rutile SnO2 (P42/mnm), N on O's site next to Zn on Sn's site, charge 0, spin 1/2, about C1 symmetry, nucleus: Zn with 5 O at 1.92 to 2.22 Å, part of the defect, 2.46 Å from the atom with the most spin by DD-PBE0 on HSE06 geometries => zinc-67 nuclear quadrupole coupling constant (NQCC) 16.9 MHz, Voronoi atomic spin population ρ 0.013 electrons
zinc oxide, Bi incorporated on the Zn sublattice, charge +2, spin 1/2, about C3v symmetry, nucleus: Zn with 4 O at 1.93 to 2.08 Å, 2.08 Å from the atom with the most spin, mean of 3 alike by HSE06 hybrid DFT => zinc-67 nuclear quadrupole coupling constant (NQCC) 24.0 MHz, EFG asymmetry (Vxx − Vyy)/Vzz 0.50, Voronoi atomic spin population ρ 0.001 electrons, s contribution to the site's PAW-sphere spin magnetisation -0.001 electrons, atomic d spin population ρd (PAW sphere) 0.002 electrons
rutile germanium dioxide (#136), Zn incorporated on the Ge sublattice, charge -1, spin 1/2, about D2h symmetry, nucleus: Zn with 6 O at 1.95 to 2.02 Å, part of the defect and with the most spin by r²SCAN on HSE06 geometries => zinc-67 nuclear quadrupole coupling constant (NQCC) -37.6 MHz, Voronoi atomic spin population ρ 0.188 electrons
monoclinic IGZO (#10), interstitial N, Ga and Zn ordered in rows, charge 0, spin 1/2, about Cs symmetry, nucleus: Zn with 4 O at 1.96 to 1.99 Å, 3.22 Å from the atom with the most spin, mean of 2 alike by PBEsol on HSE06 geometries => zinc-67 nuclear quadrupole coupling constant (NQCC) 9.70 MHz, Voronoi atomic spin population ρ 0.002 electrons
α-alumina, Zn–Zn defect pair (Zn_Al–Zn_Al), charge +1, spin 3/2, about C1 symmetry, nucleus: Zn with 6 O at 1.92 to 2.08 Å, part of the defect, 1.99 Å from the atom with the most spin by DD-PBE0 on HSE06 geometries (remark: the ground state is unsure) => zinc-67 nuclear quadrupole coupling constant (NQCC) -18.2 MHz, Voronoi atomic spin population ρ 0.131 electrons
β-gallium oxide, Zn–In defect pair (Zn_Ga–In_Ga), charge 0, spin 1/2, on the Ga site with 4 O at a mean 1.84 Å and the Ga site with 6 O at a mean 2.00 Å, about Cs symmetry, nucleus: Zn with 4 O at 1.88 to 2.02 Å, part of the defect, 2.02 Å from the atom with the most spin by r²SCAN on HSE06 geometries => zinc-67 nuclear quadrupole coupling constant (NQCC) 26.7 MHz, Voronoi atomic spin population ρ 0.042 electrons
diamond cubic Si (Fd-3m), Te on Si's site next to Zn on Si's site, charge +1, spin 1/2, about Cs symmetry, nucleus: Zn with 3 Si at 2.32 to 2.39 Å and 1 Te at 2.69 Å, part of the defect, 2.39 Å from the atom with the most spin by r²SCAN on HSE06 geometries (remark: probably depends on the cell's size; the sign means little, as η is near 1) => zinc-67 nuclear quadrupole coupling constant (NQCC) -34.4 MHz
antiferrodistortive strontium titanate, Zn incorporated on the Ti sublattice, charge -1, spin 1/2, about C1 symmetry, nucleus: Zn with 6 O at 2.04 to 2.15 Å, part of the defect, 2.15 Å from the atom with the most spin by r²SCAN on HSE06 geometries (remark: this charge is never the stable one; some of the distortion may be the host's own) => zinc-67 nuclear quadrupole coupling constant (NQCC) 14.7 MHz, Voronoi atomic spin population ρ 0.031 electrons